Computed values

InGaZnO₄ quenched into the amorphous state at 270 K ps⁻¹, In atom (bonded to 5 O; 2.63 Å from the defect) at interstitial H (charge -1; as H on metal; nearest metals Ga at 1.6 Å, Ga at 2.0 Å, In at 2.6 Å, Zn at 3.5 Å and Zn at 3.5 Å) | r2SCAN (remark: such values missed their lab check, which had only other elements; a learned potential made the glass; usually not the lowest form at this charge) | quadrupole coupling C_Q of ¹¹⁵In: 215 MHz | field-gradient asymmetry η: 0.33